Computed values

Crystal & Symmetry & Functional & Remark & ΔHf [eV per atom] \\
\hline
orthorhombic Ni₃Pd₂RuGeSi₂ & Amm2 & PBEsol & - & -0.53 \\
tetragonal NbScSi & P4/nmm & PET-OMat-S (machine-learned potential) & - & -0.64 \\
tetragonal Nb₅Ta₄Hf & P4/mmm & PET-OMAD-S (machine-learned potential) & - & 0.02 \\
orthorhombic NbTa₂C₃ & Cmcm & PBEsol & - & -0.67 \\
orthorhombic Zn₂MoHf₂ & Cmmm & rev-vdW-DF2 & doubtful: it includes the strain energy of another functional's geometry & -0.12 \\
orthorhombic CuPtCeLaMg₄ & Amm2 & PBEsol & - & -0.36 \\
orthorhombic Sn₂MgO₅ & Cmc2₁ & HSE06 & doubtful: it includes the strain energy of another functional's geometry & -1.96 \\
tetragonal Al₃Cu₃SiSe₈ & P4̄ & PET-OMat-S (machine-learned potential) & - & -0.58 \\
orthorhombic Ga₂GeO₅ & Pnnm & MACE-MPA-0+D3(BJ) (machine-learned potential) & - & -1.99 \\
cubic InPdPtSc & F4̄3m & PBEsol & - & -0.92 \\
tetragonal Ag₄Au₅Pt & P4/mmm & LDA & doubtful: it includes the strain energy of another functional's geometry & -0.01 \\
NiCo2Ge2 & P-6m2 & HSE06 & not the ground state; doubtful: it includes the strain energy of another functional's geometry & -0.15 \\